First-principles data

* clean Si(100)-p(2×2) (buckled dimers) + 10.2 Cl/nm², one impact of a neutral 5 eV H atom, incident along the normal, aimed at a point 0.1 Å from the highest Si atom, on a line that passes 1.85 Å from Cl 1.0 Å above the top and 0.10 Å from Si at the top, slab at 0 K: r2SCAN molecular dynamics (remark: not checked against measurements; one trajectory, not a mean) kinetic energy of the reflected H 4.47 eV, share of its energy that the reflected H keeps 89.5 %, exit angle of the reflected H (from the normal) 18 degrees, scattering angle of the reflected H (from its incident direction) 162 degrees